First-principles data

* W4Mo3 (I4/mmm), (110) surface, 11.1 Å film: r²SCAN mean distance to the closest neighbouring atom 2.671 Å, film thickness (nucleus to nucleus) 8.817 Å, shortest interatomic distance 2.642 Å